DFT results

HfTaO4 (P4/mmm), (101) surface, 5.8 Å film
functional: PBEsol
workfunction: 3.12 eV

LaIrSi3(100) slab (I4mm, #107), 4.3 Å film
functional: r2SCAN
workfunction: 4.18 eV

RbKRe4As4(010) slab (C2/m, #12), 5.9 Å film
functional: LDA
workfunction: 4.09 eV

TiNbO4 (Cmmm), (100) surface, 6.6 Å film
functional: PBEsol
workfunction: 4.58 eV

GeSb2Se4, neutral vacancy on the antimony sublattice (site 1 of 2) in a sheet, 28-atom cell
functional: LDA
remark: doubtful
workfunction: 5.64 eV

Cr3Si (Fm-3m), (110) surface, 8.0 Å film
functional: r2SCAN
remark: doubtful
workfunction: 4.74 eV
measured: Cr3Si (phase not stated): work function = 3.23 eV (1400 K, thermionic emission)

CoNiSi4(101) slab (P4/mmm, #123), 6.2 Å film
functional: PBE
workfunction: 5.07 eV

tetragonal rutile VO2(100) slab, 6.9 Å film
functional: PBE
workfunction: 5.78 eV
measured: VO2 (P21/c): work function = 4.81 eV